| Formula | Symmetry | System | Functional | Remark | Result |
|---|---|---|---|---|---|
| triclinic CaGe2O5 | - | - | TASK | - | strong-absorption onset (α = 10 μm⁻¹) 5.933 eV; R(589 nm) 7.808 %; n at 589 nm 1.776; 589 nm extinction coefficient 0.000; n at 193 nm 2.043; 193 nm extinction coefficient 0.235 |
| SrRuRhSi2 | I-4m2, No. 119 | - | PET-MAD-S 1.6 (machine-learned potential) | - | isotropic shear modulus μ (Hill approximation) 62.54 GPa; Young's modulus (Voigt–Reuss–Hill average) 148.0 GPa; elastic stiffness coefficient c11 204.3 GPa; elastic stiffness coefficient c12 70.14 GPa; elastic stiffness coefficient c13 46.21 GPa; elastic stiffness coefficient c33 71.89 GPa |
| InSiTe3 | - | neutral Te vacancy in a sheet, 30-atom cell | hybrid DFT (HSE06) | doubtful | electron affinity χ 4.15 eV |
| Hf3TiCrN4 | Cm, No. 8 | - | PBEsol+DMFT | - | maximum PM-phase persistent d-shell moment 1.043 μB; largest instantaneous d-shell magnetic moment 2.227 μB; mass enhancement factor 1.945 |
| NiAuSn4 | P4/mmm, No. 123 | (101) surface, thickness t = 14.9 Å | BEEF-vdW | doubtful: it includes the strain energy of another functional's geometry | surface energy 0.39 J m⁻² |
| AgCu7 | Cmmm, No. 65 | neutral Ag-on-Cu antisite defect (Ag_Cu) (site 3 of 3), 32 atoms per supercell | DFT (PBEsol) | - | density of states within about 0.4 eV of the Fermi energy 0.290 states/eV per atom |
| NbRhPt3 | Cmcm, No. 63 | - | DFT (PBEsol) | without LO-TO splitting | highest Γ-point phonon frequency 223 cm^-1 |
| Ta4Mo3 | P6/mmm, No. 191 | - | PET-MAD-S 1.6 (machine-learned potential) | - | E_f -0.05 eV per atom |
| Ta4FeZn | P4/mcc, No. 124 | (101) surface, thickness t = 5.8 Å | PET-OMat-S (machine-learned potential) | - | surface energy 2.37 J m⁻² |
| RuInO4 | P2/c, No. 13 | - | DFT (PBEsol) | not the ground state; doubtful | E_f -1.17 eV per atom |
| Ni6Cu5Al | Immm, No. 71 | Ag substituting for Cu (Ag_Cu) (site 3 of 3), substituted fraction x = 1/15 | DFT (r2SCAN) | - | a-axis lattice constant 3.604 Å; unit-cell edge length b 6.903 Å; length of lattice vector c 10.76 Å; doped-site bond distance d_avg, averaged over the 12 nearest neighbours 2.568 Å; change in average atomic volume 1.530 % |
| CrPt5 | Cmmm | (010) surface, 5.8 Å film | DFT (r2SCAN) | - | work function φ 5.41 eV |
| CuMnBiSe3 | P21/m, No. 11 | (001) surface, thickness t = 16.5 Å | r²SCAN+rVV10 | not the ground state | electron affinity χ 5.01 eV |
| La2BiO2 | I4/mmm | Sc substituting for La, 1 in 10 | DFT (r2SCAN) | - | a-axis lattice constant 4.038 Å; length of lattice vector c 14.16 Å; doped-site bond distance d_avg, averaged over the 4 nearest neighbours 2.075 Å; change in average atomic volume -2.424 % |
| GaAl2P3 | P63mc | neutral Ga vacancy, 36-atom cell | DFT (r2SCAN) | - | average outward relaxation of the first-neighbor shell around the defect -0.049 Å; max. displacement of host atoms 0.089 Å |
| MgInBr3 | Pnma, No. 62 | (010) surface, thickness t = 3.9 Å | hybrid DFT (HSE06) | - | surface energy 0.06 J m⁻² |
| HfNi2As2 | P-3m1 | - | HISS | - | calculated E_gap 0.00 eV |
| CdTiTeO6 | P312, No. 149 | (11-20) surface, thickness t = 7.7 Å | hybrid DFT (HSE06) | - | calculated E_gap 3.59 eV |
| Mg2Ir3Zn6 | C2/m, No. 12 | (001) surface, thickness t = 9.5 Å | hybrid DFT (HSE06) | - | work function φ 3.76 eV |
| MnCoNiSe3 | P21/m, No. 11 | - | r²SCAN+rVV10 | doubtful | mean atomic volume 18.6 Å3/atom |
| Hg6SeTe5 | P2, No. 3 | neutral Se-on-Te antisite defect (Se_Te) (site 2 of 3), 24 atoms per supercell | LAK | - | calculated max. energy gap near EF 1.162 eV; calculated E_LUMO − E_HOMO 1.162 eV |
| ErTiGe | P4/nmm, No. 129 | (100) surface, thickness t = 4.0 Å | DFT (PBEsol) | - | density of states within about 0.2 eV of the Fermi energy 3.173 states/eV per atom; electron spin polarization in an energy window around EF -67.48 %; largest local magnetic moment (spin contribution) 2.447 μB |
| Co2Ni2Cu | P-3m1, No. 164 | (10-10) surface, thickness t = 8.5 Å | DFT (LDA) | - | calculated E_gap 0.00 eV |
| Ca2Pt3PdSi4 | C222, No. 21 | Ge substituting for Si (Ge_Si) (site 2 of 3), substituted fraction x = 1/12 | OFR2 | doubtful: it includes the strain energy of another functional's geometry | substitutional energy 0.42 eV |